DFT results

Q: What does DFT (PBEsol) give for Zr substituting for Co in MnCo2Al [Fm-3m] (1 in 16)?
A: The spin polarization near the Fermi level is 48.64 %, the total magnetic moment per cell is 33.16 μB and the max. atomic spin moment ms is 2.652 μB.

Task: estimate the DFT (PBEsol) result for substitutional gold on the palladium site (Au_{Pd}) in InPd3Mg3 [R-3m, #166] (1 of 12 replaced).
Answer: substitution energy 0.49 eV